Within PET-MAD-S 1.6 (machine-learned potential), MoW2Ru9 (P-3m1, #164) is found to have a shear modulus (Hill average) of 119.0 GPa, a Young's modulus (Hill average) of 309.4 GPa, an elastic constant C11 of 464.8 GPa, an elastic constant C12 of 174.9 GPa, an elastic constant C13 of 133.0 GPa and an elastic constant C33 of 506.4 GPa.